[r2SCAN+rVV10] an O vacancy near the interface of amorphous Al2O3 on monolayer WSe2, 1.7 Å into the amorphous Al2O3 from interface 1, total charge +2, reaction: H in the O vacancy + H on a nearby anion → the vacancy + H2 (remark: one path at one site in one model; may include a change elsewhere in the stack; a higher saddle may be missing; an end point may not be fully relaxed; more than one step, with one saddle converged; not checked against measurements): reverse barrier = 2.33 eV
[rev-vdW-DF2] Langmuir–Hinshelwood step Co(tmeda)Cl₂* + SiCl₃* → Co(tmeda)Cl* + SiCl₄* on Si-terminated CoSi₂(111), tmeda: tetramethylethylenediamine (remark: this method puts whole depositions too far uphill): reaction energy (each species adsorbed separately) = 0.29 eV
[rev-vdW-DF2//r2SCAN+rVV10] rearranged form of bare β-Si3N4(0001), after adsorbing 5.3 H per nm², reaction 1/2 H2(g) → H(surface), 1.50 nm² cell (remark: not checked against measurements; a rebuilt layer, which a real surface needn't reach; its edge-sharing tetrahedra may be unusually reactive): mean reaction energy (from zero up to this coverage) = -1.20 eV, mean reaction energy (from 4.0 per nm² up to this coverage) = -0.81 eV
[DD-r2SCAN] diamond-cubic Ge [Fd3̄m], substitutional palladium, μ_tot(q = -1) = 1 μB, μ_tot(q = -2) = 0 μB (remark: the spin is unsure; such values missed their lab check): relaxation energy (charge -1, from the geometry of charge -2) = 0.07 eV, Huang Rhys factor (charge -1, from the geometry of charge -2) = 7.0, effective phonon energy (charge -1, along the -1/-2 configuration coordinate) = 10 meV, relaxation energy (charge -2, from the geometry of charge -1) = 0.10 eV, Huang Rhys factor (charge -2, from the geometry of charge -1) = 12, effective phonon energy (charge -2, along the -1/-2 configuration coordinate) = 8 meV
[r2SCAN-D4/SMD//B3LYP-D4] aqueous H₂O₂ oxidation of the Si–H bond in the SiGe model cluster Si(GeH₃)₃–H, alternative to the lowest reaction path found, via single-step oxidation, 3 extra explicit waters, c(etchant) = 1 mol/L (remark: this method missed its lab check): Gibbs energy barrier at 25 °C (largest rise from the reactants or any minimum reached first) = 110.5 kJ/mol
[optB86b-vdW on r2SCAN geometries] hexagonal MoP [P6̄m2], rhodium substituting for phosphorus (remark: not checked against measurements): solution energy (against bulk Rh and bulk P) = 3.48 eV
[DFT-r2SCAN] orthorhombic PtSi [Pnma], structure type MnP, b < a < c, shear plane (010), shear direction [100], all other σ_ij = 0 (remark: in r2SCAN the structure is unstable, or nearly so, even before it's strained): strain normal to the plane (at 21% shear strain) = 1.8 %, strain normal to the plane (at 24.5% shear strain) = 2.1 %, strain normal to the plane (at 28% shear strain) = 2.3 %, strain normal to the plane (at 29.8% shear strain) = 2.1 %
[DFT-r2SCAN] h-BN, carbon substituting for boron, μ_tot(q = +1) = 0 μB, μ_tot(q = 0) = 1 μB (remark: such energies were too low in their lab check): vertical emission energy if radiative (electron capture at charge +1) = 1.32 eV, vertical photoionization energy (electron release from charge 0) = 2.29 eV, vertical emission energy if radiative (hole capture at charge 0) = 2.49 eV, vertical photoionization energy (hole release from charge +1) = 3.47 eV
[HSE06-D3(BJ)//r2SCAN+rVV10 with a ωB97M-V cluster correction] Si₀.₅Ge₀.₅(100)-(2×1) with one Cl per dimer atom, etch step (*Si)GeCl3 + Cl(g) → *Si• + GeCl4(g) (Cl• breaking the last Ge-Si back bond, from the Ge side; once the site has reacted with 2 Cl2), Ge site with initial d(Ge–Cl) = 2.17, 2.17, 2.17 Å and d(Ge–Si) = 2.52 Å, 1.22 nm² supercell (remark: not checked against measurements; includes the strain of a crowded layer; one random arrangement of the alloy; without the halogen atom's spin-orbit coupling): adsorption energy before reaction (negative if bound) = -0.20 eV
[LAK on r2SCAN geometries] amorphous In-Ga-Zn oxide (In:Ga:Zn = 2:1:1), In atom (bonded to 5 O and 1 H; to 6 O without the defect; 2.26 Å from the defect) at an O vacancy with one H 2.1 Å away (charge -1; as H on metal; the missing O was bonded to 2 Ga and 1 Zn; the metals nearest to the vacant site are Ga at 1.6 Å, Zn at 1.9 Å, Ga at 1.9 Å, Ga at 2.7 Å and Zn at 3.4 Å) (remark: such values missed their lab check, which had only other elements; a learned potential made the glass; it may ionize in a larger cell; metals trap two of the electrons, and in HSE06 such forms are almost never as stable as charge +1): quadrupole coupling C_Q of ¹¹⁵In = 239 MHz
[BEEF-vdW on rescaled rev-vdW-DF2 geometries] Sb substituting for one Ni atom 2.0 Å beneath the (111) surface of ferromagnetic Ni (remark: the same calculation in rev-vdW-DF2 missed its lab check on pure metals): substitution energy (Sb taken from gaseous SbH3 minus 3/2 H2, Ni returned to ferromagnetic solid Ni) = -1.36 eV, segregation energy (from the like site 4.0 Å deep, negative if this site is favored) = 0.01 eV
[DFT-r2SCAN] amorphous mixed oxide of indium, gallium and zinc in the atomic proportions 4:1:1, O atom (bonded to 3 In; 3.10 Å from the defect) at an O vacancy holding one H (charge -1; as H on metal; the missing O was bonded to 4 In; nearest metals In at 1.9 Å, In at 1.9 Å, In at 2.2 Å, In at 2.7 Å and In at 3.9 Å) (remark: such values missed their lab check; a learned potential made the glass; it may ionize in a larger cell; metals trap two of the electrons, and in HSE06 such forms are almost never as stable as charge +1): quadrupole coupling C_Q of ¹⁷O = 5.12 MHz, field-gradient asymmetry η = 0.33
[TASK on r2SCAN+rVV10 geometries] shorted capacitor of wurtzite Al0.67Sc0.33N (0001) on Pt(111) and under Nb-ended NbN(111), 8 cation planes thick, ordered alloy with zigzag chains of the rarer cation, fcc Pt and rock-salt NbN strained to fit the film, abrupt single-domain model, polarized away from the top interface (remark: not checked against measurements; the top electrode is strained by up to 5.0%): out-of-plane electric field in the film (negative if it opposes the polarization) = 6.9 MV/cm
[DD-PBE0 on HSE06 geometries] tetragonal SrTiO₃, osmium substituting for titanium, charge -1, spin 1/2, about C4h symmetry, nucleus: Ti with 6 O at 1.85 to 2.02 Å, 3.87 Å from the atom with the most spin, mean of 2 alike (remark: not checked against measurements; some of the distortion may be the host's own): quadrupole coupling eQVzz/h of ⁴⁷Ti = -11.7 MHz
[DFT-r2SCAN] an extra B atom in amorphous Ti37Al27C36, mean over cells, without zero-point energy (remark: not checked against measurements; a most stable site has a host atom moved to another place, and a lower one may have been missed; for H in metallic glasses such barriers are mostly above the measured ones; a learned potential made the glass): activation energy of diffusion = 2.44 eV
[PBEsol on HSE06 geometries] polar orthorhombic HfO₂ [Pca2₁], scandium substituting for hafnium adjacent to nitrogen substituting for oxygen, charge +3, spin 1/2, on the O site with 3 Hf at a mean 2.10 Å, about C1 symmetry, nucleus: Sc with 6 O at 1.96 to 2.27 Å and 1 N at 2.29 Å, part of the defect, 2.29 Å from the atom with the most spin (remark: the electron may be partly the host's own): net spin on the atom (in its Voronoi cell) = 0.025 electrons